DFT results

We ran SevenNet-l3i5 (machine-learned potential) on zinc-blende SiGe (space group F-43m) (+1.5% (111) biaxial strain, out-of-plane dimension fixed) and found that its strain energy per atom is 5.514 meV/atom and its average in-plane normal stress (+ tensile, − compressive) is 2.585 GPa.
We ran DFT (r2SCAN) on Nb2AlC (space group R-3m) (ε_biax = +1.5% in the (0001) plane) and found that its lowest zone-center optical phonon frequency (negative if imaginary) is 161.2 cm-1.
We ran DFT (PBEsol) on ScPt2Ga (space group I4/mmm) and found that its resistivity ρ at 300 K is 35.5 μΩ cm.
We ran DFT-LDA on Pb3Si2 (space group R-3m) and found that its electronic DOS in a window of about ±0.2 eV centered on the Fermi energy is 0.112 states/eV per atom, its arithmetic mean of the Voigt and Reuss shear moduli is 26.05 GPa, its E_VRH is 66.26 GPa, its elastic stiffness c11 is 87.45 GPa, its elastic stiffness c12 is 31.88 GPa and its elastic stiffness c13 is 25.88 GPa.
We ran DFT (r2SCAN) on Y2Zr2ZnCd3 (space group I4mm) and found that its ρ is 6.928 g/cc, its mean distance to the closest neighbouring atom is 3.032 Å, its a-axis lattice constant is 5.023 Å, its lattice parameter c is 14.49 Å, its Zn–neighbour distance averaged over the 9 closest atoms is 3.095 Å and its Cd–neighbour distance averaged over the 9 closest atoms is 3.137 Å.
When Si3C (space group Pmn2_1) is calculated with hybrid DFT (HSE06), the electronic DOS in a window of about ±0.2 eV centered on the Fermi energy is 0.050 states/eV per atom.
We ran DFT (r2SCAN) on BaAg2SiSe4 (space group I222) and found that its lowest zone-center optical phonon frequency (negative if imaginary) is 36.60 cm-1.
We ran DFT (r2SCAN) on NiCuIn4 (space group I422) and found that its formation energy per atom is -0.08 eV atom⁻¹.
We ran PBEsol on HSE06 bands + spin-orbit coupling on GaAl2Sb3 (space group I-4m2) and found that its μn (directional avg., T = 300 K) is 3832 cm² V⁻¹ s⁻¹, its electron mobility in the ab plane at 300 K is 4160 cm² V⁻¹ s⁻¹, its electron mobility along the c axis at 300 K is 3177 cm² V⁻¹ s⁻¹, its isotropically averaged hole mobility (T = 300 K) is 596.5 cm² V⁻¹ s⁻¹, its μh in the basal plane at 300 K is 596.7 cm² V⁻¹ s⁻¹ and its μh (∥ c, 300 K) is 596.0 cm² V⁻¹ s⁻¹.
When Ba2Cu3S5 (space group Cmmm) (+3% biaxial strain in the (001) plane, other dimensions held) is calculated with hybrid DFT (HSE06), the calculated energy band gap is 0.00 eV.
We ran DFT (r2SCAN) on delta-Pd2Al3 (ε_biax = +1% in the (11-20) plane) and found that its lowest zone-center optical phonon frequency (negative if imaginary) is 141.9 cm-1.
When Ag2H6P2IBr (space group Pm) is calculated with DFT (PBEsol), the bulk modulus B0 is 10 GPa.
When L12 TiCo3 (space group Pm-3m) (-2.4% biaxial strain in the (110) plane) is calculated with PET-OMat-S (machine-learned potential), the strain energy per atom is 15.72 meV/atom and the average in-plane normal stress (+ tensile, − compressive) is -9.761 GPa.
When YNb2B6 (space group P6/mmm) is calculated with DFT (r2SCAN), the average volume per atom is 10.0 Å³ per atom.
We ran MS2 on AlBNAs (space group R3m) (ε_biax = -3% in the (11-20) plane) and found that its calculated energy band gap is 0.30 eV.
When CdSiPAs (space group I2_12_12_1) is calculated with DFT (r2SCAN) (remark: without LO-TO splitting), the highest phonon wavenumber at q = 0 (without LO–TO splitting) is 461 cm-1.
When PbSi3C3Sn (space group Pm) (ε_biax = -2% in the (001) plane) is calculated with hybrid DFT (HSE06), the electronic DOS in a window of about ±0.2 eV centered on the Fermi energy is 0.253 states/eV per atom, the strain energy per atom is 10.83 meV/atom and the average in-plane normal stress (+ tensile, − compressive) is -4.781 GPa.
We ran DFT (r2SCAN) on MnNiP4 (space group P2/m) and found that its lowest zone-center optical phonon frequency (negative if imaginary) is 209.2 cm-1.
We ran r2SCAN-L on In4N2PAs (space group P3m1) and found that its formation energy per atom is -0.03 eV atom⁻¹.
We ran DFT (PBEsol) on IrPtNiSi3 (space group R3m) and found that its formation energy per atom is -0.45 eV atom⁻¹.
We ran DFT-LDA on NbW (space group Cmmm) and found that its electronic DOS in a window of about ±0.2 eV centered on the Fermi energy is 0.563 states/eV per atom and its average Fermi velocity is 8.223 10⁵ m/s.
We ran DFT (r2SCAN) on InAl5As3P3 (space group P3m1) and found that its direction-averaged hole mass mh (harmonic mean) is 0.320 m_0.
We ran DFT (PBEsol) on ZnCuP (space group P-62m) and found that its average volume per atom is 13.6 Å³ per atom.
When MgAgCu2 (space group I-4m2) is calculated with PET-OMAD-S (machine-learned potential) (remark: without LO-TO splitting), the highest phonon wavenumber at q = 0 (without LO–TO splitting) is 286 cm-1.